DFT results

With r2SCAN+rVV10, we obtain for the reaction Si-CH3 + H2 → Si-H + CH4 of one molecule with one Si-CH3 bond in Si27C18O45H54 model of organosilicate glass (SiCOH) with a methyl-to-silicon ratio of 2:3 (before exposure to the molecule, at one typical 1.83 Å bond joining the target Si (neighbors: 3 O, 1 C) to the leaving C (neighbors: 3 H, 1 Si, angles to this bond 109°, 111° and 112°)) (remark: the glass is a bond-switching model) a Bader charge on the attacked Si atom of 3.16 e and an AIM charge on the departing carbon atom of -0.78 e.
Calculations on the reaction AsH3(g) → AsH2* + H* (dissociative adsorption) at the two atoms of one dimer (bare Si and bare Si) on otherwise Cl-saturated Si(001)(2×1) (slab model with a 2.36 nm² lateral cell) with HSE06-D3(BJ)//r2SCAN+rVV10 (remark: r2SCAN+rVV10 missed its lab check on barriers) yield an Ea from the adsorbed state of 0.59 eV, an apparent barrier referenced to separated reactants of -0.80 eV and a reverse barrier of 1.96 eV.
With harmonic transition-state theory on RPBE//rev-vdW-DF2, we obtain for the reaction Al(CH3)3* → Al(CH3)2* + CH3* on Al/Ni-terminated NiAl(110) precovered with 2.4 acac per nm² (1.64 nm² cell, acac: acetylacetonate) (remark: may be too fast, as any rise to the separated fragments isn't counted) a common logarithm of the reaction probability per surface collision from the gas phase at 300 °C, layer blocking not included of -19.5.
With RPBE//r2SCAN+rVV10, we obtain for the reaction H2(g) + C2H5* → H* + C2H6(g) (exchange with a surface group; the molecule's H atom bonds to the surface group's C atom, and the rest of the molecule stays on the surface) at a surface Ga atom on otherwise H-covered GaN(0001) (H on three top atoms in four, a neighbouring Ga bears H, 1.05 nm² cell) (remark: not checked against measurements) an Ea from the adsorbed state of 0.93 eV, an apparent barrier referenced to separated reactants of 0.97 eV, an Ea,rev (from adsorbed products) of 1.44 eV and an overall energy barrier including desorption (largest rise from any state to a later one) of 0.97 eV.
With LAK on r2SCAN geometries, we obtain for an O atom (bonded to 2 In, 1 Ga and 1 Zn at 1.88 to 2.31 Å) in amorphous oxide with a metal composition of In:Ga:Zn = 2:1:1 (quenched structure 6, no defects) (remark: such values missed their lab check; a learned potential made the glass) a C_Q(¹⁷O) of 2.43 MHz.
Calculations on the reaction [C5HF6O2]* + HfCp(NMe2)3 → NMe2* + [C5HF6O2]Hf(C5H5)(NMe2)2 (HfCp(NMe2)3 = (cyclopentadienyl)tris(dimethylamido)hafnium) at a full inhibitor layer of hexafluoroacetylacetone (enol) (bound by Hhfac + NH2* → C5HO2F6* + NH3; 1.7 per nm²), less one molecule per cell, on amorphous Si3N4 with 4.3 NH2 and 4.3 NH per nm² (1.16 nm² cell) with rev-vdW-DF2//r2SCAN+rVV10 (remark: not checked against measurements; a higher saddle may lie on the way; from a constrained structure, not a true saddle; its edge-sharing tetrahedra may be unusually reactive; one patch of a glass that a learned potential made; other bonds change too; the slab has a lower form) yield a transition-state energy referenced to the reactants at infinite separation of 1.40 eV and an activation barrier relative to the adsorbed state of 2.36 eV.
Calculations on an isolated pair of neutral He and Au atoms (lowest electronic state found, relative to the separate atoms) with scalar-relativistic r2SCAN (remark: not checked against measurements) yield an energy relative to the separated atoms at R = 2.4 Å of 0.137 eV, an energy relative to the separated atoms at R = 2.6 Å of 0.074 eV and an energy relative to the separated atoms at R = 2.8 Å of 0.038 eV.
With r2SCAN meta-GGA, we obtain for an O atom (bonded to 1 In, 1 Ga and 1 Zn; 3.94 Å from the defect) at interstitial H (charge -1; as a hydroxyl; nearest metals Zn at 2.3 Å, Zn at 2.4 Å, Ga at 2.5 Å, In at 2.7 Å and In at 3.0 Å) in amorphous oxide with a metal composition of In:Ga:Zn = 1:2:1 (remark: not checked against measurements; a learned potential made the glass; metals trap two of the electrons, and in HSE06 such forms are almost never as stable as charge +1; without the cell's charged background, about 0.2 eV higher per unit of positive charge; with the core hole its sign may differ) an O 1s BE shift (initial state only) vs. mean O BE of the defect-free film of -0.83 eV and an initial-state ΔBE(O 1s) vs. the same atom without the defect of -0.02 eV.
With ωB97X-D3(BJ), we obtain for gaseous B(CF3)Cl2⁺ (doublet, cation of: dichloro(trifluoromethyl)borane) a Hirshfeld charge on B of 0.26 e, a Hirshfeld charge on the CF₃ group of 0.36 e, a Hirshfeld partial charge on each chlorine atom of 0.19 e, a Hirshfeld Nα − Nβ for the B atom of 0.15, a CF3 Hirshfeld spin population of 0.63 and a Hirshfeld Nα − Nβ for each Cl atom of 0.11.
With DFT (PBEsol), we obtain for anatase TiO2 with 2 Sc for Ti and 2 Cl for O in 8 formula units (lowest arrangement found, stress-free) (remark: the same calculation in r2SCAN+rVV10 missed its lab check; these methods wrongly put other TiO2 phases below rutile) an energy relative to rutile of -16.8 meV per formula unit.
With HSE06-D3(BJ)//r2SCAN+rVV10, we obtain for the reaction Sn (adatom) + Ge (top layer) → Sn (top layer) + Ge (adatom) (an adatom's exchange into the top layer) on clean Si(001)-2×1, with its top layer of Ge (2.36 nm² cell) (remark: not checked against measurements; a spin crossing wasn't calculated; its electronic state is in doubt) an activation energy of 1.14 eV and a barrier for the back reaction out of an intermediate of 0.88 eV.
With optB88-vdW//r2SCAN+rVV10, we obtain for the reaction O-H* + HfCp2Me2 → O-Hf(C5H5)2Me* + CH4 (HfCp2Me2 = bis(cyclopentadienyl)dimethylhafnium) on a-Ta2O5 with a surface OH coverage of 4.7 per nm² (1.27 nm² of surface per supercell) (remark: not checked against measurements; one patch of a glass that a learned potential made; the slab has a lower form) a reaction energy before product desorption, relative to the separated reactants of -3.31 eV, a reaction energy including product desorption, relative to the separated reactants of -3.01 eV and a by-product desorption energy of 0.30 eV.